- Al2CaTe4 (I422): SCAN hole mass (harmonic mean over directions) 0.508 m_e
- InCuY (P6_3/mmc): vdW-DF-C09 formation energy -0.39 eV/atom